Crystal & Symmetry & Case & Theory & Remark & Ionization potential [eV] \\
\hline
BiK2Rb & P-6m2 & (11-20) slab, film thickness 12.4 Å & DFT (r2SCAN) & - & 2.56 \\
AcFBrI & R3m & sheet, 1 layer & HSE06+D3(BJ) & doubtful & 7.36 \\
perovskite CaO3Pb & - & (001) slab, film thickness 11.3 Å & MS0 & - & 6.06 \\
Ca2Nb2O7 & C2/m & (110) slab, film thickness 16.4 Å & hybrid DFT (HSE06) & - & 7.68 \\